Simulation summary

1. Al(CH$_{3}$)$_{2}$F adsorbed on the Rh (111) facet: r²SCAN+rVV10//rev-vdW-DF2 (remark: the same calculation in rev-vdW-DF2 missed its lab check on binding energies; some starts fell apart, so it may be short-lived; the slab's lower magnetic state isn't used) Gibbs adsorption energy within the harmonic approximation at 200 °C and 10 Pa -1.09 eV, Gibbs adsorption energy within the harmonic approximation at 300 °C and 10 Pa -0.82 eV, Gibbs adsorption energy within the harmonic approximation at 400 °C and 10 Pa -0.55 eV
2. H$_{2}$O adsorbed on the Ru (0001) facet: r²SCAN+rVV10//rev-vdW-DF2 (remark: the same calculation in rev-vdW-DF2 missed its lab check on binding energies) Gibbs adsorption energy within the harmonic approximation at 200 °C and 10 Pa 0.31 eV, Gibbs adsorption energy within the harmonic approximation at 300 °C and 10 Pa 0.51 eV, Gibbs adsorption energy within the harmonic approximation at 400 °C and 10 Pa 0.72 eV
3. HCOOH adsorbed on Mo(111): RPBE//rev-vdW-DF2 (remark: the same calculation in rev-vdW-DF2 missed its lab check on binding energies) Gibbs adsorption energy within the harmonic approximation at 200 °C and 10 Pa 0.34 eV, Gibbs adsorption energy within the harmonic approximation at 300 °C and 10 Pa 0.60 eV, Gibbs adsorption energy within the harmonic approximation at 400 °C and 10 Pa 0.86 eV
4. adsorbed MoOBr$_{3}$ on Si-terminated tetragonal MoSi$_{2}$(112): r²SCAN+rVV10//rev-vdW-DF2 (remark: the same calculation in rev-vdW-DF2 missed its lab check on binding energies; some starts fell apart, so it may be short-lived) Gibbs adsorption energy within the harmonic approximation at 200 °C and 10 Pa -2.48 eV, Gibbs adsorption energy within the harmonic approximation at 300 °C and 10 Pa -2.17 eV, Gibbs adsorption energy within the harmonic approximation at 400 °C and 10 Pa -1.86 eV